* amorphous SrTiO3, Ga on Ti's site, mean over sites, Fermi level at the valence band's top, against α-Ga and ω-Ti: r2SCAN meta-GGA (remark: the same calculation in HSE06 failed its lab check; a learned potential made the glass) defect formation energy (q = 0) 5.96 eV, defect formation energy (q = -1) 6.50 eV, defect formation energy (q = -2) 10.07 eV, defect formation energy (q = -3) 13.88 eV
* amorphous Ga2O3, Au on Ga's site, mean over sites, Fermi level at the valence band's top, against fcc Au and α-Ga: r2SCAN meta-GGA (remark: the same calculation in HSE06 failed its lab check; a learned potential made the glass) defect formation energy (q = +1) 5.33 eV, defect formation energy (q = 0) 5.66 eV, defect formation energy (q = -1) 7.50 eV, defect formation energy (q = -2) 9.39 eV
* a-AlHfO (atomic ratio Al:Hf:O = 25:12.5:62.5), Ca_Al, mean over sites, Fermi level at the valence band's top, against fcc Ca and fcc Al: r2SCAN meta-GGA (remark: the same calculation in HSE06 failed its lab check; a learned potential made the glass) defect formation energy (q = 0) 3.21 eV, defect formation energy (q = -1) 3.58 eV
* a-AlMgO (atomic ratio Al:Mg:O = 28.6:14.3:57.1), Cl_i, mean over sites, Fermi level at the valence band's top, against Cl2 molecules: r2SCAN meta-GGA (remark: the same calculation in HSE06 failed its lab check; a learned potential made the glass) defect formation energy (q = +1) 0.76 eV, defect formation energy (q = 0) 1.24 eV, defect formation energy (q = -1) 1.71 eV
* amorphous SiO2, Rh on Si's site, mean over sites, Fermi level at the valence band's top, against fcc Rh and Si: r2SCAN meta-GGA (remark: the same calculation in HSE06 failed its lab check; a learned potential made the glass) defect formation energy (q = +1) 8.43 eV, defect formation energy (q = 0) 9.32 eV, defect formation energy (q = -1) 12.22 eV, defect formation energy (q = -2) 17.36 eV
* amorphous LaAlO3, interstitial B, mean over sites, Fermi level at the valence band's top, against α-rhombohedral B: r2SCAN meta-GGA (remark: the same calculation in HSE06 failed its lab check; a learned potential made the glass) defect formation energy (q = +3) -7.41 eV, defect formation energy (q = +2) -4.01 eV, defect formation energy (q = +1) -1.28 eV
* a-ScO (atomic ratio Sc:O = 40:60), F_O, mean over sites, Fermi level at the valence band's top, against F2 molecules and O2 molecules: HSE06 hybrid DFT (remark: this method failed its lab check; a learned potential made the glass) defect formation energy (q = +1) -3.73 eV
* a-SiNO (atomic ratio Si:N:O = 36.4:18.2:45.5), H_i, mean over sites, Fermi level at the valence band's top, against H2 molecules: HSE06 hybrid DFT (remark: this method failed its lab check in oxides; a learned potential made the glass; HSE06 spreads holes too much in silica) defect formation energy (q = +1) -2.32 eV, defect formation energy (q = -1) 3.64 eV
* a-SnO (atomic ratio Sn:O = 33.3:66.7), Si_Sn, mean over sites, Fermi level at the valence band's top, against Si and grey Sn: r2SCAN meta-GGA (remark: the same calculation in HSE06 failed its lab check; a learned potential made the glass) defect formation energy (q = +1) -2.58 eV, defect formation energy (q = 0) -2.46 eV
* a-WO (atomic ratio W:O = 25:75), O_i, mean over sites, Fermi level at the valence band's top, against O2 molecules: r2SCAN meta-GGA (remark: the same calculation in HSE06 failed its lab check; a learned potential made the glass) defect formation energy (q = +1) -0.38 eV, defect formation energy (q = 0) 0.89 eV, defect formation energy (q = -1) 2.62 eV, defect formation energy (q = -2) 3.32 eV
* a-SiNO (atomic ratio Si:N:O = 40:40:20), Cl_i, mean over sites, Fermi level at the valence band's top, against Cl2 molecules: HSE06 hybrid DFT (remark: this method failed its lab check in oxides; a learned potential made the glass) defect formation energy (q = +1) 0.84 eV, defect formation energy (q = 0) 2.00 eV, defect formation energy (q = -1) 2.95 eV
* amorphous Ta2O5, Sn on Ta's site, mean over sites, Fermi level at the valence band's top, against grey Sn and bcc Ta: r2SCAN meta-GGA (remark: the same calculation in HSE06 failed its lab check; a learned potential made the glass) defect formation energy (q = 0) 6.82 eV, defect formation energy (q = -1) 7.24 eV, defect formation energy (q = -2) 11.10 eV, defect formation energy (q = -3) 13.55 eV
* a-InO (atomic ratio In:O = 40:60), Ge_In, mean over sites, Fermi level at the valence band's top, against Ge and tetragonal In: r2SCAN meta-GGA (remark: the same calculation in HSE06 failed its lab check; a learned potential made the glass; only 1 of 6 sites gave a value) defect formation energy (q = 0) 1.49 eV, defect formation energy (q = -1) 2.78 eV
* a-AlN (atomic ratio Al:N = 50:50), Fe_Al, mean over sites, Fermi level at the valence band's top, against bcc Fe and fcc Al: r2SCAN meta-GGA (remark: the same calculation in HSE06 failed its lab check in oxides; a learned potential made the glass) defect formation energy (q = +1) 2.89 eV, defect formation energy (q = 0) 3.21 eV, defect formation energy (q = -1) 4.92 eV, defect formation energy (q = -2) 7.80 eV
* a-Si3N4, Br_i, mean over sites, Fermi level at the valence band's top, against solid Br2: r2SCAN meta-GGA (remark: the same calculation in HSE06 failed its lab check in oxides; a learned potential made the glass) defect formation energy (q = +1) 2.31 eV, defect formation energy (q = 0) 2.84 eV, defect formation energy (q = -1) 3.50 eV
* a-ZnSnO (atomic ratio Zn:Sn:O = 20:20:60), B_i, mean over sites, Fermi level at the valence band's top, against α-rhombohedral B: r2SCAN meta-GGA (remark: the same calculation in HSE06 failed its lab check; a learned potential made the glass) defect formation energy (q = +3) -6.71 eV
* amorphous TiO2, N on O's site, mean over sites, Fermi level at the valence band's top, against N2 molecules and O2 molecules: HSE06 hybrid DFT (remark: this method failed its lab check; a learned potential made the glass) defect formation energy (q = +1) 2.27 eV, defect formation energy (q = 0) 5.14 eV, defect formation energy (q = -1) 7.06 eV
* amorphous GeO2, Gd on Ge's site, mean over sites, Fermi level at the valence band's top, against hcp Gd and Ge: r2SCAN meta-GGA (remark: the same calculation in HSE06 failed its lab check; a learned potential made the glass) defect formation energy (q = 0) -2.26 eV, defect formation energy (q = -1) -0.90 eV
* amorphous ZrO2, interstitial Al, mean over sites, Fermi level at the valence band's top, against fcc Al: r2SCAN meta-GGA (remark: the same calculation in HSE06 failed its lab check; a learned potential made the glass) defect formation energy (q = +3) -9.06 eV, defect formation energy (q = +2) -5.59 eV, defect formation energy (q = +1) -2.34 eV
* a-HfSiNO (atomic ratio Hf:Si:N:O = 18.2:18.2:18.2:45.5), F_O, mean over sites, Fermi level at the valence band's top, against F2 molecules and O2 molecules: HSE06 hybrid DFT (remark: this method failed its lab check in oxides; a learned potential made the glass; the carrier often lies away from the defect) defect formation energy (q = 0) 1.51 eV
* amorphous Al2O3, interstitial Ca, mean over sites, Fermi level at the valence band's top, against fcc Ca: r2SCAN meta-GGA (remark: the same calculation in HSE06 failed its lab check; a learned potential made the glass) defect formation energy (q = +2) -6.47 eV, defect formation energy (q = +1) -2.58 eV, defect formation energy (q = 0) 1.11 eV
* a-InGaZnO (atomic ratio In:Ga:Zn:O = 14.3:14.3:14.3:57.1), Si_O, mean over sites, Fermi level at the valence band's top, against Si and O2 molecules: r2SCAN meta-GGA (remark: the same calculation in HSE06 failed its lab check; a learned potential made the glass; only 1 of 6 sites gave a value) defect formation energy (q = -2) 9.90 eV
* a-LaO (atomic ratio La:O = 40:60), C_i, mean over sites, Fermi level at the valence band's top, against graphite: r2SCAN meta-GGA (remark: the same calculation in HSE06 failed its lab check; a learned potential made the glass) defect formation energy (q = +4) -6.28 eV, defect formation energy (q = +3) -3.40 eV, defect formation energy (q = +2) -1.97 eV, defect formation energy (q = +1) 0.93 eV, defect formation energy (q = 0) 3.65 eV, defect formation energy (q = -1) 6.18 eV
* amorphous Y2O3, interstitial C, mean over sites, Fermi level at the valence band's top, against graphite: r2SCAN meta-GGA (remark: the same calculation in HSE06 failed its lab check; a learned potential made the glass) defect formation energy (q = -2) 9.57 eV, defect formation energy (q = -3) 12.90 eV, defect formation energy (q = -4) 16.03 eV